Calculated properties

compound; case; theory; remark; stretched Rh-O bond length in the TS geometry (bond breaking) [angstrom]; transition-state imaginary-mode wavenumber with immobile slab atoms, sign dropped [cm-1]; net Bader charge of the adsorbate at the transition state [e]; ZPE correction to the forward barrier [eV]
Rh(CH2CHCH2)(CO)2* → Rh(CH2CHCH2)(CO)* + CO* on NH-precovered Rh(211) (7.5 NH/nm²); supercell area of 1.07 nm²; rev-vdW-DF2; "the layer rearranges into a higher form than its reference, and a lower one may exist; an earlier saddle may be higher"; 2.87; 52; -0.70; -0.03